Simulation summary

crystal; system; theory; remark; intensity-weighted band center in the harmonic approximation [cm-1]
(101) surface of α-cristobalite SiO2 with 4.9 Q³ silanols/nm²; band of the O-H stretch of weakly hydrogen-bonded OH bonded to Si (4 modes per cell) at the reacting site before the step O-H* + MoOCl4 → O-MoOCl3* + HCl, computational cell 1.6 nm² in area; PBEsol; such values missed their lab check in r2SCAN+rVV10; 3490